## ScGaAlN₃ (Cc, No. 9)
an optimally tuned hybrid with spin-orbit coupling results
calculated band gap Eg: 4.9 eV

## Sr₄BeSi₃B₂O₁₄ (P1, No. 1)
r2SCAN results
calculated band gap Eg: 5.4 eV

## Bi2FeGaO6 (R3)
r2SCANh results
calculated band gap Eg: 3.1 eV

## pirquitasite (Ag₂ZnSnS₄) (I-4, No. 82)
DD-r2SCANH with spin-orbit coupling results
calculated band gap Eg: 1.9 eV

## Zn₃BeS₄ (R3m, No. 160)
r2SCANh results
calculated band gap Eg: 3.8 eV

## In₃PO₄ (P6₃, No. 173)
r2SCAN+rVV10 results
calculated band gap Eg: 0.6 eV

## Ca₃GeN₃ (R-3, No. 148)
HSE06 results
calculated band gap Eg: 1.2 eV

## K6CdTl6Pb6 (R-3)
HSE06 results
calculated band gap Eg: 0.4 eV

## KNa₅V₂O₂S₆ (P2₁/m, No. 11)
HSE06 results
calculated band gap Eg: 2.9 eV

## Ba3PbS4 (Pm-3m)
DD-RSH-CAM with spin-orbit coupling results
calculated band gap Eg: 1.4 eV

## K₂SnSi₃O₉·H₂O (P2₁/c, No. 14)
G0W0 with spin-orbit coupling results
calculated band gap Eg: 7.5 eV

## NbVO₄ (I4₁md, No. 109)
HSE06 results
calculated band gap Eg: 2.3 eV

## Cd₃Te₂S (Cc, No. 9)
G0W0 with spin-orbit coupling results
calculated band gap Eg: 1.5 eV

## Li₆Ni₃In₅GaO₁₅ (C2/c, No. 15)
HSE06 results
calculated band gap Eg: 3.4 eV

## K₅Li₂Sr₂Te₃ (P-3m1, No. 164)
r2SCAN+rVV10 results
calculated band gap Eg: 0.0 eV

## Ba8Fe7GaSi4O28 (P2)
r2SCAN+U results
calculated band gap Eg: 2.1 eV